trigonal Fe$_5$Ge [P-3m1, trigonal], +0.5% (11-20) biaxial strain
functional: r2SCAN
net magnetization: 2.05 Bohr magnetons per atom

monoclinic RhCoRu$_2$Ni$_2$ [Cm, monoclinic], at p = 4 GPa
functional: r2SCAN
net magnetization: 0.76 Bohr magnetons per atom

tetragonal Y$_2$MnPt$_4$As$_3$ [P-4m2, tetragonal]
functional: LDA
net magnetization: 0.40 Bohr magnetons per atom

CrGa [Pm-3m]
functional: LDA
net magnetization: 0.00 Bohr magnetons per atom

AgMnF3 [Pm-3m]
functional: SCAN
net magnetization: 0.98 Bohr magnetons per atom

orthorhombic HfZrMoTiO$_8$ [P222, orthorhombic], uniaxial strain ε = +1.6% along [010]
functional: vdW-DF-cx
net magnetization: 0.17 Bohr magnetons per atom

cubic Co$_2$AlGe [Fm-3m, cubic]
functional: r2SCAN
net magnetization: 0.33 Bohr magnetons per atom

tetragonal MnNi$_2$In$_3$ [P4/mmm, tetragonal], at p = 1.5 GPa
functional: PBEsol
net magnetization: 0.00 Bohr magnetons per atom